Calculations on Hf interstitial in a-Ru₅₀Ti₅₀ (largest-void insertion with ionic relaxation, mean of the per-site values) with PBEsol on r2SCAN geometries (remark: the same calculation in r2SCAN missed its lab check; a learned potential made the glass; single hops understate the barrier to diffusion) yield a lowest single-hop migration barrier of 1.17 eV.
With HISS, we obtain for oxygen vacancy near the interface of silicon (001) with Si₄O₅N₂ (0.8 Å into the amorphous Si4O5N2 from interface 1, total charge 0, reaction: among the atoms of Si-Si + HF, a step that breaks F-H and forms Si-F and Si-H) (remark: one path at one site in one model; a more direct path may be much lower; an end point may not be fully relaxed; may include a change elsewhere in the stack; more than one step, with one saddle converged; the products have a lower arrangement; not checked against measurements) an activation energy for the reverse reaction, E_a,r of 3.43 eV.
Calculations on the close-packed ledge of type A, with a fourfold microfacet, on (111)-oriented surfaces of cubic platinum in No. 225 (7-fold coordinated Pt atom (neighbors within 3.32 Å) on the stepped (335) surface with 8.8 Å wide terraces and unreconstructed single-layer steps) with PBEsol yield an atomic shift from the bulk-truncated position perpendicular to the vicinal plane (positive toward the vacuum) of -0.21 angstrom, an average bond length change relative to bulk of -2.2 % and a centroid of the occupied d-projected DOS with respect to E_F of -2.61 eV.
Calculations on a nickel interstitial (Niᵢ) in triclinic ordered GeSe₀.₂₅S₀.₇₅ in No. 2 (chemically ordered alloy) with r2SCAN+rVV10 with HSE06 band edges (remark: a lower state may be missing; such peaks were too low in GaN) yield an emission peak energy for radiative hole capture in charge state -2 of 0.76 eV.
With PBEsol (partly with r2SCAN force constants) + T-matrix, we obtain for iron replacing silicon (FeSi) in 3C-silicon carbide (charge state q = 0) (remark: not checked against measurements; from a small supercell, whose images affect the defect strongly) a lowest resonance frequency in phonon scattering from the phase shifts, including broad resonances of 6.9 THz.
With r2SCAN+rVV10, we obtain for rearranged a-Si₃N₄ with F and NH, after exchanging 5.2 N per nm² for 3 F each (periodic surface cell, 1.16 nm² in area) (remark: a rebuilt layer, which a real surface needn't reach; one patch of a glass that a learned potential made) a number of broken back bonds per cell of 5.
With ωB97M-V/SMD//B3LYP-D4, we obtain for the second transition state (TS2) in the mechanism by which HF cleaves the Si–O bond of SiH(GeH₃)₂-OH (a cluster representing SiGe) in water (3 further explicit waters, etchant at 1 mol/L, associative path; at this point: Si-O breaks and 2 H transfers) a Wiberg index of the scissile Si–O bond to the leaving group of 0.44, an IAO-derived charge of the silicon center of 0.86 e and an IAO charge q(O) of the leaving atom of -0.85 e.
Calculations on zinc replacing aluminum adjacent to a hydrogen interstitial (Zn_Al–Hᵢ) in α-alumina (total magnetic moment 0 μB for q = 0 and 1 μB for q = -1, metastable configuration at q = -1) with HISS (remark: one charge is never the lowest (negative U); one vibration describes it poorly; from an extrapolated curve; such values missed their lab check) yield a Huang–Rhys factor for lattice relaxation after the charge-state change 0 → -1, evaluated in charge state -1 of 76.
Calculations on W on Hf's site next to interstitial O in monoclinic HfO2 in P21/c (charge +1, spin 1/2, about C1 symmetry, nucleus: W with 7 O at 1.87 to 2.29 Å, part of the defect, 3.72 Å from the atom with the most spin) with r2SCAN on HSE06 geometries (remark: transition-metal guests' couplings missed their lab check; this charge is never the stable one; the isotropic part lacks core polarization; in a test radical the isotropic part was over 25% off the all-electron value) yield a dipolar hyperfine constant T(¹⁸³W) (A∥ = A_iso + 2T) of -0.12 MHz.
Calculations on carbon replacing oxygen adjacent to tungsten replacing hafnium (CO–WHf) in ordered Hf₀.₅Zr₀.₅O₂ in No. 7 (polar orthorhombic phase, Hf and Zr in alternate (001) planes, charge -1, spin 1/2, on the O site with 1 Hf and 2 Zr at a mean 2.11 Å, about C1 symmetry, nucleus: Zr with 6 O at 2.10 to 2.28 Å and 1 C at 2.15 Å, 3.53 Å from the atom with the most spin) with HSE06 yield an integrated spin magnetization in the atom's Voronoi volume of -0.008 electrons, a local s-channel spin population (PAW-sphere projection) of -0.002 electrons, a spin-up minus spin-down p occupation in the atom's PAW sphere of -0.001 electrons and an atomic d spin population ρ_d (PAW sphere) of -0.005 electrons.
With HSE06 ΔSCF on r2SCAN geometries, we obtain for an O atom (neighbours Ga at 1.85 Å (which has 3 O), Zn at 1.93 Å (5 O), In at 2.07 Å (5 O); 2.33 Å from the defect) at an O vacancy (charge 0; the missing O was bonded to 1 In and 2 Ga; nearest metals Ga at 1.1 Å, Ga at 1.7 Å, In at 2.6 Å, In at 3.0 Å and Zn at 3.3 Å) in amorphous multicomponent oxide with In, Ga and Zn cations in a mole ratio of 2:1:1 (remark: not checked against measurements; a learned potential made the glass) a core-electron binding energy shift ΔCEBE of O 1s from the O mean in the defect-free film of -0.20 eV.
With binary-encounter-Bethe (BEB) theory on G0W0 levels//ωB97X-D3(BJ), we obtain for gaseous VH(OEt)3 (name: triethoxohydridovanadium) (remark: not checked against measurements) a total electron-impact ionization cross section at the peak of 27.4 Å² and an electron energy at the peak of the ionisation cross section of 80 eV.
With RPBE at r2SCAN's lattice, we obtain for carbon replacing boron adjacent to magnesium replacing boron (CB–MgB) in cubic boron nitride in No. 216 (charge state 0, Cs symmetry) a length of the shortest C–N bond at the defect center of 1.433 angstrom.
With ωB97X-D3(BJ), we obtain for the oxidative addition reaction Ir(Me-amd)(CO)(g) + H₂O(g) → IrH(Me-amd)(OH)(CO)(g) (Me-amd: N,N'-dimethylacetamidinate) a Hirshfeld atomic charge q(Ir) in the product of 0.26 e.
Calculations on the reaction Mo((CH₃)₃CN)2(N(CH₃)₂)2* → Mo((CH₃)₃CN)2(CH₃NCH₂)(N(CH₃)₂)* + H* on Mo(110) precovered with 9.1 CO per nm² (slab area 1.75 × 10⁻¹⁴ cm² per cell) with optB88-vdW//rev-vdW-DF2 (remark: the same calculation in rev-vdW-DF2 missed its lab check on clean surfaces' barriers; any barrier to entering the layer is left out) yield a transition-state energy referenced to the vapor-phase reactant of -1.03 eV.
With r2SCAN ΔSCF on r2SCAN+rVV10 geometries, we obtain for a surface Pd atom (bonded to 9 Pd, and to 2 C of the adsorbate; 0.1 Å above the adsorbate-free surface's top heavy atom; one of 2 alike) beside reacted MgCp2 (split into C5H5Mg (on Pd) and C5H5 (on Pd)) on bare Pd(111) (coverage 0.95 per nm²) (remark: its lab check passed, but had no case like this; other products may be lower) a Pd 3d5/2 core-level binding energy relative to E_F (calibrated against one experimental peak) of 335.78 eV, an E_B(Pd 3d5/2) − E_B(substrate Pd 3d5/2) of 0.70 eV, a Pd 3d5/2 XPS shift due to initial-state effects, measured from the substrate's own peak of 0.39 eV and a core-hole screening contribution to the Pd 3d5/2 BE shift relative to the substrate signal of 0.31 eV.
With HSE06, we obtain for an O vacancy near the interface of HfO₂/SiO₂ on the Si(110) substrate (0.8 Å into the amorphous SiO2 from interface 1, the upper (110) face of Si against SiO2, at a site bonded to 2 Si, Fermi level at the VBM of Si, against O2 molecules) (remark: one site in one model; not checked against measurements) a ΔE_f, charge state +2 of 4.92 eV, a ΔE_f, charge state +1 of 4.85 eV and a ΔE_f, charge state 0 of 4.96 eV.
Calculations on the etch step (*Ge)2GeBr2 + HBr(g) → (*Ge)GeBr3 + *GeH (HBr breaking the Ge-Ge back bond; once the site has reacted with 1 HBr) on Ge(111), with one H on each top Ge atom (1.25 nm² cell) with transition-state theory on rev-vdW-DF2//r2SCAN+rVV10 (remark: r2SCAN+rVV10 missed its lab check on barriers) yield a base-10 logarithm of the reaction rate in s⁻¹ per unoccupied site, starting from the gaseous reactant at 1 Torr and 25 °C of -17.2, a base-10 logarithm of the reaction rate in s⁻¹ per unoccupied site, starting from the gaseous reactant at 1 Torr and 250 °C of -8.4, a base-10 logarithm of the reaction rate in s⁻¹ per unoccupied site, starting from the gaseous reactant at 1 Torr and 600 °C of -3.5, a log10 of the rate constant in s⁻¹ for passage from the adsorbed state through the TS at 25 °C of -11.7, a log10 of the rate constant in s⁻¹ for passage from the adsorbed state through the TS at 250 °C of -1.2 and a log10 of the rate constant in s⁻¹ for passage from the adsorbed state through the TS at 600 °C of 4.5.
Calculations on an O atom (bonded to 1 In, 1 Ga and 1 Zn; to 1 In, 2 Ga and 1 Zn without the defect; 2.95 Å from the defect) at interstitial H (charge +1; as a hydroxyl; nearest metals Zn at 2.4 Å, Ga at 2.4 Å, Zn at 2.6 Å, In at 2.7 Å and Ga at 3.3 Å) in amorphous multicomponent oxide with In, Ga and Zn cations in a mole ratio of 1:1:4 with HSE06 on r2SCAN geometries (remark: such values missed their lab check; a learned potential made the glass; includes a lasting rearrangement of the glass) yield a ¹⁷O C_Q of 4.51 MHz.
Calculations on lithium replacing germanium (LiGe) in quartz-type germanium dioxide with r2SCAN yield a nearest-neighbor Li-O distance (charge state +3) of 2.01 angstrom, a Li displacement from the ideal lattice site, charge state +3 of 2.44 angstrom, a nearest-neighbor Li-O distance (charge state +2) of 1.94 angstrom, a Li displacement from the ideal lattice site, charge state +2 of 2.22 angstrom, a nearest-neighbor Li-O distance (charge state +1) of 1.89 angstrom and a Li displacement from the ideal lattice site, charge state +1 of 1.99 angstrom.
Calculations on interstitial O near the interface of amorphous Al2O3 on amorphous In3GaZn2O8 (2.2 Å into the amorphous Al2O3 from interface 1, bonded to 1 Al + 1 In + 1 O at charge +2, bonded to 2 Al + 1 In at charge -2) with HISS (remark: one site in one model; shallow levels aren't counted; the defect moves or rebonds away from this site; its depth differs with its charge) yield a lowest-formation-energy charge state with the Fermi level at the valence band edge of amorphous In₃GaZn₂O₈ of 2 e and a stable defect charge for the Fermi level at the bottom of the conduction band of amorphous In₃GaZn₂O₈ of -2 e.
With r2SCAN+rVV10//rev-vdW-DF2, we obtain for Ru(CH₂CHCHCH₂)(CO)₃* on NH-precovered Ru(0001), 7.5 NH nm⁻² (slab area 1.59 × 10⁻¹⁴ cm² per cell) (remark: the same calculation in rev-vdW-DF2 missed its lab check on clean surfaces; a ligand is bound by another atom than usual; the layer has a lower arrangement that the search missed; it binds differently on the clean surface) a change in adsorption energy relative to the clean surface (positive = weaker binding) of 1.51 eV.
With HISS, we obtain for arsenic replacing oxygen (AsO) in m-zirconia (O site in a shell of 4 Zr, mean radius 2.21 Å, charge states +3 and +2 with net moments of 0 μB and 1 μB respectively, the +2 state being metastable) (remark: it has rearranged away from the named sites; one charge is never the lowest (negative U); such values missed their lab check) an optical ionization energy (vertical) for electron detrapping from charge +2 of 2.04 eV.
With r2SCAN+rVV10, we obtain for a short-circuited Mo(110)/wurtzite Al₀.₆₇Sc₀.₃₃N(0001)/Mo(110) capacitor (8 cation planes thick, ordered alloy with zigzag chains of the rarer cation, bcc Mo strained to fit the film, single domain, with Y in place of all the outermost cations at its top interface, polarized away from the top interface) (remark: not checked against measurements; carriers spilled into the film in r2SCAN+rVV10, so barriers and fields reflect a pinned band edge, not the interface) a zero-field P_z of the mid-film structure (layered hexagonal reference) of 115.2 μC/cm² and an electric displacement D at the film center of 121.0 μC/cm².
With rev-vdW-DF2, we obtain for SiH₂Cl₂* on Si-terminated Mo₃Si(110) precovered with 8.9 Si*/nm² (slab area 1.35 × 10⁻¹⁴ cm² per cell) a length of the Cl–Si bond in the adsorbed state of 2.06 angstrom and a length of the Si–H bond in the adsorbed state of 1.48 angstrom.
With rev-vdW-DF2, we obtain for *SiCl₂ → *SiCl + *Cl on Mo₅Si₃(110) (Si-terminated) (remark: not checked against measurements) a reaction energy with each species adsorbed separately of -0.33 eV.
With HISS, we obtain for interstitial H near the polar-face SiO₂/4H-SiC interfaces, model 3 (2.3 Å into the 4H-SiC from interface 2, the C face, (000-1), of 4H-SiC against SiO2, bonded to 1 C at charge +1, bonded to 3 Si at charge -1) (remark: one site in one model; its depth differs with its charge; the same calculation in HSE06 missed its lab check) an effective correlation energy U_eff at charge state 0 of -1.13 eV.
Calculations on the etch step *GaF + HF(g) → *GaF-F + H (on 1 As) (HF splitting its H-F bond; once the site has reacted with 1 HF) on bare In0.5Ga0.5As(110) (1.46 nm² cell) with RPBE//r2SCAN+rVV10 (remark: not checked against measurements; the alloy is an ordered stand-in) yield an E_ads = E(surface + reactant) − E(surface) − E(reactant) of -0.59 eV and a ΔE_rxn from isolated reactants to product of 0.22 eV.
With RPBE, we obtain for manganese substituting for aluminum at the coincidence interface of NiAl(110) with N-terminated wurtzite-type AlN(0001̄) (solute coverage 1 atom per 0.93 nm², 8:11 coincidence cell, 12.4° rotation, AlN strained 3.7% and -2.7%) (remark: the same calculation in r2SCAN missed its lab check; an idealized interface, with no sites tried inside the AlN; the conductor would break within itself first; includes a transfer of charge that parted faces wouldn't have) a Rice-Wang strengthening energy per solute atom (positive = strengthening, negative = embrittling), solute remaining on the AlN surface of -0.70 eV.
With LDA, we obtain for rutile TiO₂ with 2 Ti replaced by Zn and 4 by Sb in a supercell of 12 formula units (lowest arrangement found, stress-free, space group Cmmm, the ideal rutile cell's axes a ≤ b, single domain at 0 K and fixed strain) (remark: the same calculation in r2SCAN+rVV10 missed its lab check; undoped rutile TiO2 comes out much too soft) an ε_r along c between E = −1 and +1 MV/cm of 36.9, an induced polarisation along the c axis at 1 MV/cm of 3.18 μC/cm² and a c-axis energy storage density (ESD) at 1 MV/cm of 1.59 J/cm³.
With HISS, we obtain for O-deficient site (V_O) with added S close to the a-SiO₂/a-InGaZnO₄ interface (3.3 Å from interface 1 on the amorphous InGaZnO₄ side) (remark: one site in one model; one charge is only metastable; the passivant doesn't stay bonded at the defect; includes a wider rearrangement of the stack; an unsure charge correction; its depth differs with its charge; the same calculation in HSE06 missed its lab check) a defect level (+4/+3) above E_V of a-InGaZnO₄ of 4.80 eV.
With optB86b-vdW on r2SCAN geometries, we obtain for vacancy-mediated migration of iridium in cubic cobalt disilicide in No. 225 (occupying the Co lattice site, associated with a missing Co atom) (remark: not checked against measurements) an impurity–vacancy binding energy (positive if attractive) of 0.01 eV.